{"compound": "gas-phase DI channel e⁻ + WO2F2 → 2e⁻ + WO2F⁺ + F", "method": "ωB97M-V//ωB97X-D3(BJ)", "remark": "not checked against measurements", "E_th (thermochemical, 0 K) [eV]": 15.89}
{"compound": "beta-Si3N4", "space_group": "P63/m", "system": "As on N's site, on the N site with 3 Si neighbours at a mean 1.74 Å, net spin 0 μB at charge 0 and 1 μB at charge -1", "method": "r²SCAN", "remark": "one charge is never the lowest (negative U); this method missed its lab check", "charge-state transition level (−1/0) referenced to the VBM [eV]": 4.55, "charge-state transition level (−1/0) under the CBM [eV]": 0.44}
{"compound": "bare Cu(111)", "system": "TaCl5 adsorbed on a full inhibitor layer of butanethiol (bound by BuSH → C4H9S* + ½ H2; 6.1 per nm²), 1.48 nm² cell, gas at 10 Pa", "method": "transition-state theory on optB88-vdW//r²SCAN+rVV10", "remark": "not checked against measurements; with estimated vibrations", "log10(θ) at adsorption-desorption equilibrium for the intact molecule, 400 °C, reactions ignored": -8.8}
{"compound": "polar orthorhombic (Pca21) ZrO2 with Ba on 3.12% of the cation sites and Nb on 6.25% of the cation sites", "system": "stress-free, one quasi-random Zr29Nb2BaO64 cell, single domain, axis 1 the long one and 3 along the polarization as counted from fluorite", "method": "HSE06", "remark": "not checked against measurements", "elastic stiffness coefficient c11 (Voigt notation) [GPa]": 292, "elastic stiffness coefficient c22 (Voigt notation) [GPa]": 370, "elastic stiffness coefficient c33 (Voigt notation) [GPa]": 359, "elastic stiffness coefficient c23 (Voigt notation) [GPa]": 121, "elastic stiffness coefficient c13 (Voigt notation) [GPa]": 79, "elastic stiffness coefficient c12 (Voigt notation) [GPa]": 112}
{"compound": "ZrO2:Si in the polar orthorhombic phase at 12.5% cation substitution, the dopants filling adjacent (100) cation planes in turn", "system": "stress-free, Zr28Si4O64 cell, single domain, axis 1 the long one and 3 along the polarization as counted from fluorite", "method": "LDA", "remark": "not checked against measurements", "piezoelectric strain coefficient d31 [pm/V]": 7.6, "piezoelectric strain coefficient d32 [pm/V]": -5.6, "piezoelectric strain coefficient d15 [pm/V]": 2.8, "piezoelectric strain coefficient d24 [pm/V]": 15.5}
{"compound": "polar orthorhombic (Pca21) Hf0.5Zr0.5O2 with Ti on 18.8% of the cation sites", "system": "stress-free, one quasi-random Hf13Zr13Ti6O64 cell, uniform polarization reversal with the polar and spacer layers swapping roles", "method": "r²SCAN", "remark": "the same calculation in r2SCAN+rVV10 missed its lab check; real films switch at far lower fields", "ideal coercive field from the steepest point of the switching energy profile, forward [MV/cm]": 7.5, "homogeneous-switching coercive field from the path's steepest slope, backward [MV/cm]": 9.2}
{"compound": "Mo(110), with half a layer of O in threefold hollows (2×1)", "system": "C atom (in C11H13Hf; bonded to 3 H and Hf) of reacted HfCp2Me2 (split into C11H13Hf (on O) and CH3 (on Mo)), coverage 0.89 per nm²", "method": "r²SCAN on r²SCAN+rVV10 geometries", "remark": "other products may be lower", "C Bader charge (ground state) [e]": -0.38, "atoms-in-molecules (AIM) charge on C with the core vacancy present and its charge counted [e]": -1.22, "increase in the adsorbate's Bader electron population with the core hole (an overestimate of the charge transfer)": 0.41}
{"compound": "bixbyite In2O3", "system": "As at the In position (As_In), S6-symmetric In site, charge +2, no free-carrier scattering, 1e20 defects/cm³", "method": "HSE06 (partly with r²SCAN force constants) + T-matrix and Boltzmann transport", "remark": "the same calculation in r2SCAN missed its lab check on dopants that give free carriers; the defect's scattering is probably a little low", "κ_L reduction at room temperature [%]": 7.6, "increase in thermal resistivity at room temperature [m K/kW]": 6.5}
{"compound": "threefold-coordinated Si atom (neighbors Ge, O and Si) with F added near the interface of HfO2/SiO2 on Si0.5Ge0.5(001) biaxially strained to match Si", "system": "0.6 Å into the Si0.5Ge0.5 from interface 1, the upper (001) face of Si0.5Ge0.5 against SiO2", "method": "r²SCAN", "remark": "one site in one model; the site was built around H, so may be tight; a lower structure may be missing; not checked against measurements", "F binding energy at fixed charge state q = 0 (free-atom reference, positive = bound) [eV]": 6.15, "energy gain upon attaching an isolated fluorine atom with the electron chemical potential at the VBM of Si0.5Ge0.5 [eV]": 6.15, "binding energy relative to an isolated F atom with the Fermi level at midgap of Si0.5Ge0.5 (positive = bound) [eV]": 6.15, "energy gain on capture of a neutral F atom from vacuum (Fermi level at the Si0.5Ge0.5 conduction-band minimum, positive if exothermic) [eV]": 6.15}
{"compound": "gaseous SiMe3(NEtMe)", "system": "name: (ethylmethylamino)trimethylsilane", "method": "ωB97M-V without VV10//ωB97X-D3(BJ)", "remark": "not checked against measurements", "mean static electronic polarizability volume α′ [Å^3]": 16.3}
{"compound": "the intermediate in the aqueous oxidation of the Si-Si bond of Si(SiH3)2(OH)-SiH3 (a cluster model of silicon) by peracetic acid with HF", "system": "3 further explicit waters, etchant at 1 mol/L, its parts already together, multistep oxidation; at this point: adduct", "method": "B3LYP-D4/C-PCM", "Si-Si bond distance (bond to the leaving group) [Å]": 2.373}
{"compound": "Al3Ti", "space_group": "I4/mmm", "system": "Al_Ti-V_Ti pair, D022 structure", "method": "PBEsol", "remark": "not checked against measurements", "binding energy for Ti vacancy and Al on Ti's site (energy released on pairing) [eV]": 0.10}